When a Ga atom (neighbours O at 1.83, 1.85, 1.85 and 1.92 Å; nearest metal Zn at 3.05 Å; 3.78 Å from the defect) at an O vacancy (charge +2; the missing O was bonded to 2 In, 1 Ga and 1 Zn; nearest metals Ga at 2.1 Å, In at 2.4 Å, Zn at 2.6 Å, In at 2.8 Å and Zn at 3.2 Å) in glassy InGaZnO4 is calculated with r²SCAN (remark: such values missed their lab check; a learned potential made the glass; includes a lasting rearrangement of the glass), the ⁷¹Ga NMR quadrupolar coupling parameter C_Q is 13.0 MHz and the quadrupolar asymmetry is 0.41.